First-principles data

crystal; symmetry; theory; result
GeSbTe3; R-3, #148; r²SCAN+rVV10; "one-dimensional r.m.s. amplitude of vibration of germanium atoms at 0 K 0.045 Å; one-dimensional r.m.s. amplitude of vibration of antimony atoms at 0 K 0.045 Å; one-dimensional r.m.s. amplitude of vibration of tellurium atoms at 0 K 0.044 Å"
strontium monoaluminate (SrAl2O4); P6_3, #173; DFT (r2SCAN); "one-dimensional r.m.s. amplitude of vibration of strontium atoms at 0 K 0.044 Å; one-dimensional r.m.s. amplitude of vibration of aluminum atoms at 0 K 0.044 Å; one-dimensional r.m.s. amplitude of vibration of oxygen atoms at 0 K 0.061 Å"